First-principles data

KH4Cl5 (P4/nbm) by r²SCAN+rVV10 => mass density 1.57 g/cc, cohesive energy per atom 2.64 eV atom⁻¹
MoCa2N3 (C2/m) by DFT-PBE => mass density 3.59 g/cc, decomposition energy ΔEd (compound minus competing phases) 113 meV per atom, cohesive energy per atom 5.19 eV atom⁻¹
radium azide (I422) by DFT-r2SCAN => mass density 4.00 g/cc, decomposition energy ΔEd (compound minus competing phases) 46 meV per atom, cohesive energy per atom 4.49 eV atom⁻¹
hexagonal yttrium fluorosulfide by DFT-r2SCAN => mass density 3.92 g/cc, cohesive energy per atom 5.96 eV atom⁻¹; vs experimental value: density 3.97 g/cm³ (hexagonal β, X-ray density)
BaTh2PN5 (I4/mcm) by DFT-r2SCAN => mass density 8.85 g/cc, decomposition energy ΔEd (compound minus competing phases) 8 meV per atom, cohesive energy per atom 6.08 eV atom⁻¹
potassium silanide (Pnma) by r²SCAN+rVV10 => mass density 1.52 g/cc, decomposition energy ΔEd (compound minus competing phases) 47 meV per atom, cohesive energy per atom 2.75 eV atom⁻¹
lithium manganese(III) oxide (C2/c) by DFT-r2SCAN => mass density 4.27 g/cc, decomposition energy ΔEd (compound minus competing phases) 35 meV per atom, cohesive energy per atom 4.78 eV atom⁻¹; vs experimental value: LiMnO2 (orthorhombic, Pmmn): density 4.2 g/cm³
Bi3SbI2Br2 (Cm) by r²SCAN+rVV10 => mass density 6.67 g/cc, decomposition energy ΔEd (compound minus competing phases) 18 meV per atom, cohesive energy per atom 2.47 eV atom⁻¹